Rb2GaSb2 [#62]
functional: r²SCAN+rVV10
net moment: 0.00 μB/atom

Be4TiN4 [C2/c]
functional: DFT-r2SCAN
net moment: 0.00 μB/atom